First-principles data

the (100) cotunnite-type calcium dihydride surface (film thickness 5.9 Å) was studied in PET-OMat-S+D3(BJ) (machine-learned potential), where its surface energy equals 0.78 J/m^2.